DFT results

At the HSE level, interstitial H next to interstitial H in monoclinic HfO2 in P21/c (remark: shallow levels aren't counted) shows a highest stable charge of 2 e and a lowest stable charge of -2 e. At the HSE level, a nitrogen dopant on a carbon site complexed with an oxygen dopant on a carbon site (N(C)–O(C)) in 3C-SiC (remark: shallow levels aren't counted) shows a highest stable charge of 3 e and a lowest stable charge of 1 e. According to HSE, C on O's site next to In on Ga's site in β-Ga2O3 in C2/m (remark: C_O–In_Ga(+4) may not be converged; shallow levels aren't counted) has a highest stable charge of 4 e. According to HSE, an iron dopant on a gallium site complexed with an interstitial hydrogen atom (Fe(Ga)–H(i)) in wurtzite GaN in P63mc, no. 186 (remark: shallow levels aren't counted) has a highest stable charge of 1 e and a lowest stable charge of 0 e.